DFT results

According to DFT-r2SCAN, W-doped cubic SrTiO3 (Pm-3m) with 12.5% of the Ti sites substituted (2.1×10²¹ cm⁻³) (periodically doped with neutral impurities, r2SCAN cell parameters from before doping) (remark: the same calculation in HSE06 missed its lab check) has a change from spin-orbit coupling in the optical effective mass (undoped host with as many electrons in rigid bands) of 0.0 %. At the DFT-r2SCAN level, P63mc GaN containing 1.2×10²¹ cm⁻³ of Ti_Ga substitutional defects (2.78% of Ga sites) (periodic array of neutral dopants, at the undoped r2SCAN lattice, site symmetry m) (remark: the same calculation in HSE06 missed its lab check; another form is close in energy, and other methods may prefer it; dopant states pin the Fermi level, so the carrier count is an estimate) shows a change from spin-orbit coupling in the optical effective mass (undoped host with as many electrons in rigid bands) of 0.0 %. According to r2SCAN on r2SCAN+rVV10 geometries, γ-InSe (R3m) doped with Br on 2% of the Se sites (3.4×10²⁰ cm⁻³) (bulk layered crystal, periodic array of neutral dopants, site beside 3 In (in its layer's upper half, along z), at the undoped r2SCAN+rVV10 lattice, site symmetry 3m) (remark: the same calculation in HSE06 missed its lab check; another form is close in energy, and other methods may prefer it) has a change from spin-orbit coupling in the optical effective mass (undoped host with as many electrons in rigid bands) of 0.0 %. According to DFT-r2SCAN, BAs (F-43m) with a substitutional tin concentration of 2.3×10²¹ cm⁻³ (6.25% of the boron sublattice) (periodically doped with neutral impurities, r2SCAN cell parameters from before doping) (remark: the same calculation in HSE06 missed its lab check) has a change from spin-orbit coupling in the optical effective mass (undoped host with as many electrons in rigid bands) of 0.0 %. At the DFT-r2SCAN level, InN (space group P63mc) with 1.39% O occupancy of the N sites (4.5×10²⁰ O atoms per cm³) (periodically doped with neutral impurities, r2SCAN cell parameters from before doping) (remark: the same calculation in HSE06 missed its lab check) shows a change from spin-orbit coupling in the optical effective mass (undoped host with as many electrons in rigid bands) of 0.0 %. According to DFT-r2SCAN, Sn-substituted BAs (F-43m, 1.56% Sn occupancy on the B site, 5.7×10²⁰ cm⁻³) (periodically doped with neutral impurities, r2SCAN cell parameters from before doping) (remark: the same calculation in HSE06 missed its lab check) has a change from spin-orbit coupling in the optical effective mass (undoped host with as many electrons in rigid bands) of 0.0 %. At the DFT-r2SCAN level, SnO2 (tetragonal, P42/mnm) with 2.08% P occupancy of the Sn site (5.7×10²⁰ cm⁻³) (periodically doped with neutral impurities, r2SCAN cell parameters from before doping) (remark: the same calculation in HSE06 missed its lab check) shows a change from spin-orbit coupling in the optical effective mass (undoped host with as many electrons in rigid bands) of 0.0 %. According to DFT-r2SCAN, BP (F-43m) with a substitutional beryllium concentration of 1.3×10²¹ cm⁻³ (3.12% of the boron sublattice) (periodically doped with neutral impurities, r2SCAN cell parameters from before doping) (remark: the same calculation in HSE06 missed its lab check) has a change from spin-orbit coupling in the optical effective mass (undoped host with as many holes in rigid bands) of 1 %.